DFT results

With PBEsol+D3, we obtain for GaAlBaO4 [No. 9] a ΔEf of -2.8 eV per atom.
Calculations on Sn5S2SeTe2 [No. 12] with WC (remark: doubtful: it includes the strain energy of another functional's geometry) yield a ΔEf of -0.4 eV per atom.
Calculations on NiPtSi [No. 129] with DFT (r2SCAN) yield a ΔEf of -0.7 eV per atom.
Calculations on CoIrYSi2 [No. 119] with DFT-PBEsol yield a ΔEf of -1.0 eV per atom.
With MS1, we obtain for PdRb2H6 [No. 225] a ΔEf of -0.3 eV per atom.
Calculations on SrH2PbO2BrCl [No. 8] with DFT-PBEsol yield a ΔEf of -1.7 eV per atom.
Calculations on SnSrBa2O [No. 123] with DFT (LDA) yield a ΔEf of -1.6 eV per atom.
Calculations on WTa2N3 [No. 38] with DFT (r2SCAN) yield a ΔEf of -0.9 eV per atom.
Calculations on Nb4Rh [R-3m] with r2SCAN+SOC yield a ΔEf of -0.2 eV per atom.
Calculations on PbGe4C [No. 156] with SCAN yield a ΔEf of 0.5 eV per atom.
Calculations on Rh2Mn2YLaP4 [No. 21] with DFT (r2SCAN) yield a ΔEf of -1.0 eV per atom.
Calculations on Ti2GeSSe5 [No. 156] with r2SCAN-L (remark: doubtful: it includes the strain energy of another functional's geometry) yield a ΔEf of -0.9 eV per atom.
Calculations on Ag2Li2SeTe [No. 187] with PET-OMAD-S (machine-learned potential) yield a ΔEf of -0.5 eV per atom.
With DFT-PBEsol, we obtain for InGa2As3 [Cmc21] a ΔEf of -0.2 eV per atom.
Calculations on ZnAgIn2Ba [No. 107] with DFT (r2SCAN) yield a ΔEf of -0.4 eV per atom.
With DFT-PBEsol, we obtain for Pt4CoFeTa2 [No. 65] a ΔEf of -0.6 eV per atom.